Calculated properties

1T-CoTe2, r2SCAN structure
functional: r2SCAN + Boltzmann transport with a constant relaxation time
remark: this method missed its lab check on Hall coefficients for a constant mean free path; without dispersion, so weakly bound layers or chains may lie too far apart; so anisotropic that a polycrystal's value can lie far from the mean
ordinary weak-field Hall coefficient at 295 K (negative if electron-like) (field along a): 2.09 ×10⁻¹⁰ m³/C
ordinary weak-field Hall coefficient at 295 K (negative if electron-like) (field along c): 2.78 ×10⁻¹⁰ m³/C
ordinary weak-field Hall coefficient at 295 K (negative if electron-like) (averaged over directions): 2.32 ×10⁻¹⁰ m³/C

a-InGaZnO4 model prepared by cooling at 3 K/ps, O atom (bonded to 3 In and 1 Zn; 3.45 Å from the defect) at interstitial H (charge +1; as a hydroxyl; nearest metals Zn at 2.4 Å, Zn at 2.5 Å, In at 2.6 Å, Ga at 2.9 Å and In at 3.0 Å)
functional: HSE06 on r2SCAN geometries
remark: such values missed their lab check; a learned potential made the glass; includes a lasting rearrangement of the glass
quadrupole coupling C_Q of ¹⁷O: 3.41 MHz

bixbyite In2O3, mercury dopant on an indium site, charge +1, on the In site with 6 O at 2.13 to 2.23 Å, atom: In with 6 O at 2.11 to 2.27 Å, 3.4 Å from the defect
functional: PBEsol ΔSCF on r2SCAN geometries
remark: such values missed their lab check, which had only other elements
core-level In 3d binding-energy shift (relative to the same site in the perfect crystal): 0.41 eV
core-level In 3d binding-energy shift (relative to the mean over In's sites in the perfect crystal): 0.42 eV

reaction Rh(MeCp)(chd)* → Rh(cyclo[C(CH2)CHCHCHCH])(chd)* + H* on Rh(211), chd: 1,3-cyclohexadiene
functional: r2SCAN+rVV10//rev-vdW-DF2
remark: the same calculation in rev-vdW-DF2 missed its lab check; the slab's lower magnetic state isn't used
activation barrier from the adsorbed reactant: 0.43 eV
energy of the transition state relative to the gas-phase reactant: -3.27 eV

isolated neutral Ar–Co diatomic system, lowest electronic state found, relative to the separate atoms
functional: scalar-relativistic r2SCAN
remark: not checked against measurements; r2SCAN's free Co atom has a configuration that isn't the lowest in CCSD(T)
interaction energy (1.4 Å apart): 11.47 eV
interaction energy (1.5 Å apart): 7.322 eV
interaction energy (1.6 Å apart): 4.710 eV
interaction energy (1.8 Å apart): 2.044 eV
interaction energy (2 Å apart): 0.829 eV
interaction energy (2.2 Å apart): 0.323 eV

Ir(MeCp)(cod) adsorbed on Ir(111) precovered with 5.6 NH per nm², 1.61 nm² cell, cod: 1,5-cyclooctadiene
functional: RPBE//rev-vdW-DF2
remark: the same calculation in rev-vdW-DF2 missed its lab check on clean surfaces; the layer has a lower arrangement that the search missed; the search may have missed a lower arrangement of the layer
adsorption energy (negative if bound): 0.35 eV

S substitution for Si at the (113) TB of C54 TiSi2, one solute atom per 0.72 nm², with a the shortest axis and c the longest
functional: GGA-PBEsol
remark: not checked against measurements
segregation energy from a substitutional site in bulk TiSi2 (negative if bound) (most stable site): -0.35 eV

aqueous cleavage of the Si-O bond of Si(CH2NH2)(OH)2-OSiH3 (a cluster model of a low-k film or a silane's monolayer) by water (helped by H3PO4), 3 further explicit waters, etchant at 1 mol/L, associative path
functional: ωB97M-V/SMD//B3LYP-D4
remark: this method missed its lab check
Gibbs energy of the reactant complex relative to the separated reactants (25 °C): -50.5 kJ/mol
Gibbs energy of the first transition state relative to the separated reactants (Si-O forms, 25 °C): -15.2 kJ/mol
Gibbs energy of the first intermediate relative to the separated reactants (adduct, 25 °C): -16.1 kJ/mol
Gibbs energy of the second transition state relative to the separated reactants (H transfer, 25 °C): -0.1 kJ/mol
Gibbs energy of the second intermediate relative to the separated reactants (adduct, 25 °C): -4.2 kJ/mol
Gibbs energy of the third transition state relative to the separated reactants (Si-O breaks and H transfer, 25 °C): -0.7 kJ/mol

bare (100) face of TiN, reaction Ru(PhEt)(Et-chd) → Ru(PhEt)* + Et-chd* (Ru(PhEt)(Et-chd) = (1-ethyl-1,4-cyclohexadiene)(ethylbenzene)ruthenium) at a full inhibitor layer of 3-hexyne (bound by hexyne → C6H9* + ½ H2; 2.8 per nm²), 1.78 nm² cell
functional: rev-vdW-DF2//r2SCAN+rVV10
remark: not checked against measurements; from a constrained structure, not a true saddle
transition-state energy (relative to the separated reactants): 3.50 eV
activation barrier (from the adsorbed state): 4.23 eV
shift of the transition-state energy by the inhibitor (inhibited less uninhibited surface, each at its best site): 3.11 eV

lone Mg atom on a substrate-free pristine GaSe single layer
functional: r2SCAN+rVV10
remark: this method missed its lab check
binding energy (at its deepest site, against the free atom, positive if bound): 0.50 eV
energy relative to the free atom (at the transition state for passing through): 1.44 eV
energy relative to bulk Mg (at its deepest site): 1.31 eV
energy relative to bulk Mg (at the transition state for passing through): 3.25 eV

the aqueous equilibrium [La(H2O)9]³⁺ + HPO4²⁻ ⇌ [La(HPO4)(H2O)7]⁺ + 2 H2O, ligand, in any protonation state: phosphate
functional: PBE0-D3(BJ)/SMD//B3LYP-D4 with 12 explicit outer waters
remark: the same calculation in ωB97M-V/SMD missed its lab check; the method's mean absolute error on like measurements is 2.2 log units
log10 of the binding constant at 25 °C: 6.5

layer of CO adsorbed on the silicon-terminated (210) face of HfSi (indexed with b < c < a), 1.07 nm² cell
functional: harmonic free energies on RPBE//rev-vdW-DF2
remark: not checked against measurements; rough, and ignores reactions
equilibrium coverage (200 °C, under 10 Pa of CO): 0.0 per nm²
equilibrium coverage (300 °C, under 10 Pa of CO): 0.0 per nm²
equilibrium coverage (400 °C, under 10 Pa of CO): 0.0 per nm²